{"formula": "α-cristobalite SiO2(101) with 2.4 OSiMe3 and 2.4 OH per nm²", "case": "O atom (in a molecule with no bond to the surface; bonded to C; accepting an H bond from O) of intact adsorbed tBuCOOH, coverage 0.61 per nm²", "xc": "r2SCAN on r2SCAN+rVV10 geometries", "remark": "one of several forms of this termination; at best metastable, as a reacted form is lower", "atoms-in-molecules (AIM) charge on O in the ground state [e]": -1.21, "atoms-in-molecules (AIM) charge on O with the core vacancy present and its charge counted [e]": -0.69, "adsorbate Bader electron gain in the core-hole state (overstates charge transfer)": 0.09}
{"formula": "rhombohedral LaAlO3", "sg": "R-3c", "case": "N on O's site next to Sr on La's site, charge +2, atom: O with 1 N at 1.46 Å, 1 Al at 1.97 Å, 3 La at 2.60 to 3.10 Å and 1 Sr at 2.74 Å, 1.5 Å from the defect", "xc": "r2SCAN", "QTAIM atomic charge of O in the ground state [e]": -1.00, "change in O Bader charge relative to the perfect crystal [e]": 0.55}
{"formula": "tetragonal HfO4Si", "sg": "I41/amd", "case": "F–N complex (FO–NO), net charge 0 e", "xc": "r2SCAN", "Bader effective charge of an individual O atom at a distance of 5.0 Å from the defect center [e]": -1.48, "average Bader charge of 2 O atoms 5.4 Å from the defect center [e]": -1.48}
{"formula": "surface-hydroxylated m-HfO2(-111) (2.3 OH_t and 2.3 OH_br per nm²)", "case": "surface O atom (bonded to Hf, and to Ti of the adsorbate; level with the adsorbate-free surface's top heavy atom) beside the adsorbed product of the step O-H* + O-Ti(OiPr)3* → (O)2Ti(OiPr)2* + iPrOH (earlier: Ti(OiPr)4 binds at O-H and loses OiPr as iPrOH), adsorbed at an areal density of 0.76/nm²", "xc": "r2SCAN on r2SCAN+rVV10 geometries", "remark": "the product may have lower forms", "atoms-in-molecules (AIM) charge on O in the ground state [e]": -1.11, "atoms-in-molecules (AIM) charge on O with the core vacancy present and its charge counted [e]": -0.70}